First-principles data

transition state for gas-phase addition of SiH4 to RuO4 to form RuO2(SiH3O)(OH), singlet PES by ωB97X-D3(BJ) => breaking hydrogen–silicon bond distance 1.58 Å, MBO of the breaking H–Si bond 0.68, length of the forming H–O bond 1.56 Å, H–O Mayer bond order (forming bond) 0.18, length of the forming Si–O bond 2.39 Å, Si–O Mayer bond order (forming bond) 0.23